Computed values

orthorhombic NaBi(CO3)2 (Pmc2_1) | r2SCAN | first-neighbor distance r(C–O): 1.28 Å | first-neighbor distance r(Bi–O): 2.23 Å | first-neighbor distance r(Na–O): 2.31 Å